First-principles data

We ran HSE on the Sn_{In}–V_{In} center in InGaZnO₄ (P2/m, No. 10) (an ordered alloy) and found that its complex binding energy for Sn_{In} (q = +1) + V_{In} (q = -2) → (Sn_{In}-V_{In}) (q = -1) (positive = bound) is 1.00 eV and its complex binding energy for Sn_{In} (q = +1) + V_{In} (q = -3) → (Sn_{In}-V_{In}) (q = -2) (positive = bound) is 1.22 eV. When the La_{Hf}–Sc_{Hf} center in ordered Hf₀.₅Zr₀.₅O₂ (Pc, No. 7) (an ordered alloy) is calculated with r²SCAN, the complex binding energy for La_{Hf} (q = -1) + Sc_{Hf} (q = -1) → (La_{Hf}-Sc_{Hf}) (q = -2) (positive = bound) is -0.08 eV. When the As_{Si}–Mg_{Si} center in alpha-quartz SiO₂ is calculated with HSE (remark: the host may rearrange around As_Si–Mg_Si(+2); the host may rearrange around Mg_Si(+1); a lower state of Mg_Si(+1) may be missing), the complex binding energy for As_{Si} (q = +1) + Mg_{Si} (q = +1) → (As_{Si}-Mg_{Si}) (q = +2) (positive = bound) is 0.43 eV. When Ta on Hf's site next to Y on Hf's site in monoclinic HfO2 (P21/c) is calculated with r²SCAN, the complex binding energy for Ta_{Hf} (q = +1) + Y_{Hf} (q = -1) → (Ta_{Hf}-Y_{Hf}) (q = 0) (positive = bound) is 0.30 eV, the complex binding energy for Ta_{Hf} (q = 0) + Y_{Hf} (q = -1) → (Ta_{Hf}-Y_{Hf}) (q = -1) (positive = bound) is 0.09 eV and the complex binding energy for Ta_{Hf} (q = -1) + Y_{Hf} (q = -1) → (Ta_{Hf}-Y_{Hf}) (q = -2) (positive = bound) is -0.11 eV. We ran HSE on the F_{O}–N_{O} center in rhombohedral LaAlO₃ (remark: the host may rearrange around F_O–N_O(+2)) and found that its complex binding energy for F_{O} (q = +1) + N_{O} (q = +1) → (F_{O}-N_{O}) (q = +2) (positive = bound) is 0.08 eV. We ran HSE on Pt on Si's site next to Se on Si's site in diamond cubic Si (Fd-3m) and found that its complex binding energy for Pt_{Si} (q = 0) + Se_{Si} (q = +2) → (Pt_{Si}-Se_{Si}) (q = +2) (positive = bound) is 1.08 eV, its complex binding energy for Pt_{Si} (q = 0) + Se_{Si} (q = +1) → (Pt_{Si}-Se_{Si}) (q = +1) (positive = bound) is 1.31 eV and its complex binding energy for Pt_{Si} (q = -1) + Se_{Si} (q = +1) → (Pt_{Si}-Se_{Si}) (q = 0) (positive = bound) is 1.45 eV. We ran HSE on the Al_{Ge}–V_{O} center in rutile GeO₂ and found that its complex binding energy for E_F at the VBM (positive = bound) is 0.64 eV, its complex binding energy for E_F at midgap (positive = bound) is 0.88 eV, its complex binding energy for E_F at the CBM (positive = bound) is 0.24 eV and its complex binding energy for neutral pair from neutral constituents (positive = bound) is 2.75 eV. When the Mg_{Al}–V_{Al} center in theta-Al₂O₃ is calculated with PBE0 (remark: the host may rearrange around Mg_Al–v_Al(+1); Mg_Al–v_Al can rearrange into a lower defect; the host may rearrange around v_Al(+1)), the complex binding energy for Mg_{Al} (q = 0) + V_{Al} (q = +1) → (Mg_{Al}-V_{Al}) (q = +1) (positive = bound) is 0.61 eV. When the F_{O}–V_{Zn} center in zincite (ZnO) is calculated with r²SCAN, the complex binding energy for F_{O} (q = +1) + V_{Zn} (q = 0) → (F_{O}-V_{Zn}) (q = +1) (positive = bound) is 0.95 eV, the complex binding energy for F_{O} (q = +1) + V_{Zn} (q = -1) → (F_{O}-V_{Zn}) (q = 0) (positive = bound) is 1.28 eV and the complex binding energy for F_{O} (q = +1) + V_{Zn} (q = -2) → (F_{O}-V_{Zn}) (q = -1) (positive = bound) is 1.59 eV. We ran HSE on the C_{N}–S_{N} center in wurtzite AlN (remark: C_N(+5) may not be converged) and found that its complex binding energy for E_F at the VBM (positive = bound) is -0.96 eV. We ran HSE on the B_{Si}–Hᵢ center in 3C-SiC (F4̄3m, No. 216) and found that its complex binding energy for B_{Si} (q = -1) + Hᵢ (q = +1) → (B_{Si}-Hᵢ) (q = 0) (positive = bound) is 2.29 eV. When the Sn_{In}–Te_{As} center in CuAu-I ordered In₀.₅Ga₀.₅As (an ordered alloy) is calculated with HSE, the complex binding energy for E_F at the VBM (positive = bound) is -0.44 eV, the complex binding energy for E_F at midgap (positive = bound) is -0.44 eV, the complex binding energy for E_F at the CBM (positive = bound) is -0.44 eV and the complex binding energy for neutral pair from neutral constituents (positive = bound) is -0.44 eV. We ran HSE on the C_{O}–Sc_{Zr} center in monoclinic ZrO₂ (P2₁/c, No. 14) (remark: C_O–Sc_Zr(+3) has rearranged away from the named sites) and found that its complex binding energy for E_F at midgap (positive = bound) is 1.63 eV. We ran HSE on the Mg_{Sc}–N_{O} center in bixbyite Sc₂O₃ (remark: Mg_Sc–N_O(+4) can rearrange into a lower defect; the host may rearrange around Mg_Sc–N_O(+4)) and found that its complex binding energy for Mg_{Sc} (q = 0) + N_{O} (q = +4) → (Mg_{Sc}-N_{O}) (q = +4) (positive = bound) is 1.54 eV. We ran HSE on the V_{In}–Hᵢ center in c-In₂O₃ (remark: the host may rearrange around v_In–H_i(+1)) and found that its complex binding energy for E_F at midgap (positive = bound) is 1.30 eV. We ran r²SCAN on the Al_{Si}–Hf_{Si} center in β-Si₃N₄ (remark: some electrons of Al_Si–Hf_Si(-2) may be the host's own) and found that its complex binding energy for Al_{Si} (q = -1) + Hf_{Si} (q = -1) → (Al_{Si}-Hf_{Si}) (q = -2) (positive = bound) is -0.52 eV. We ran HSE on the C_{N}–V_{N} center in Si₂N₂O (Cmc2₁, No. 36) (remark: C_N–v_N can rearrange into a lower defect; v_N(+3) can rearrange into a lower defect; v_N can rearrange into a lower defect) and found that its complex binding energy for C_{N} (q = 0) + V_{N} (q = +3) → (C_{N}-V_{N}) (q = +3) (positive = bound) is 0.24 eV. We ran r²SCAN on the O_{P}–V_{P} center in zinc-blende GaP (remark: the host may rearrange around O_P–v_P(+2); O_P–v_P can rearrange into a lower defect; v_P can rearrange into a lower defect) and found that its complex binding energy for O_{P} (q = +1) + V_{P} (q = +1) → (O_{P}-V_{P}) (q = +2) (positive = bound) is 0.23 eV. When F on O's site next to Mg on Ga's site in beta-Ga2O3 (C2/m) is calculated with HSE, the complex binding energy for Fermi level at the host's own trapped hole's level (positive = bound) is 0.29 eV, the complex binding energy for E_F at midgap (positive = bound) is 0.75 eV, the complex binding energy for E_F at the CBM (positive = bound) is 0.75 eV and the complex binding energy for neutral pair from neutral constituents (positive = bound) is 4.14 eV. We ran HSE on Al on Ga's site next to B on Ga's site in wurtzite GaN (P63mc) and found that its complex binding energy for E_F at the VBM (positive = bound) is 0.02 eV, its complex binding energy for E_F at midgap (positive = bound) is -0.05 eV, its complex binding energy for E_F at the CBM (positive = bound) is -0.05 eV and its complex binding energy for neutral pair from neutral constituents (positive = bound) is -0.05 eV. We ran HSE on the B_{Be}–V_{Be} center in wurtzite BeO (P6₃mc, No. 186) and found that its complex binding energy for B_{Be} (q = +1) + V_{Be} (q = +1) → (B_{Be}-V_{Be}) (q = +2) (positive = bound) is -0.28 eV, its complex binding energy for B_{Be} (q = +1) + V_{Be} (q = 0) → (B_{Be}-V_{Be}) (q = +1) (positive = bound) is 0.55 eV, its complex binding energy for B_{Be} (q = +1) + V_{Be} (q = -1) → (B_{Be}-V_{Be}) (q = 0) (positive = bound) is 1.13 eV, its complex binding energy for B_{Be} (q = +1) + V_{Be} (q = -2) → (B_{Be}-V_{Be}) (q = -1) (positive = bound) is 1.64 eV and its complex binding energy for B_{Be} (q = -1) + V_{Be} (q = -2) → (B_{Be}-V_{Be}) (q = -3) (positive = bound) is -0.20 eV. When the P_{Si}–V_{Si} center in zinc-blende Si₀.₅Ge₀.₅ (an ordered alloy) is calculated with r²SCAN (remark: P_Si–v_Si(+1) can rearrange into a lower defect; P_Si–v_Si can rearrange into a lower defect; P_Si(+1) can rearrange into a lower defect), the complex binding energy for P_{Si} (q = +1) + V_{Si} (q = 0) → (P_{Si}-V_{Si}) (q = +1) (positive = bound) is 0.20 eV. When the Be_{In}–Si_{In} center in zinc-blende InP is calculated with HSE, the complex binding energy for Be_{In} (q = -1) + Si_{In} (q = +1) → (Be_{In}-Si_{In}) (q = 0) (positive = bound) is 0.21 eV. When the B_{Si}–Y_{Hf} center in HfSiO₄ (I4₁/amd, No. 141) is calculated with PBE0, the complex binding energy for B_{Si} (q = +1) + Y_{Hf} (q = -1) → (B_{Si}-Y_{Hf}) (q = 0) (positive = bound) is 1.16 eV, the complex binding energy for B_{Si} (q = 0) + Y_{Hf} (q = -1) → (B_{Si}-Y_{Hf}) (q = -1) (positive = bound) is 0.26 eV and the complex binding energy for B_{Si} (q = -1) + Y_{Hf} (q = -1) → (B_{Si}-Y_{Hf}) (q = -2) (positive = bound) is -0.19 eV.